First-principles data

the water-solvated [MoO(OH)3(H2O)] complex (distorted trigonal bipyramidal, doublet) was studied in ωB97M-V/SMD//B3LYP-D4 with no outer waters, where its Wiberg bond index (WBI) of the Mo–oxo bond equals 1.79, its lowest Mo–OH Wiberg bond index equals 0.72, its largest Mo–hydroxide Wiberg bond order equals 0.76 and its Wiberg bond index between molybdenum and the aqua ligand equals 0.29.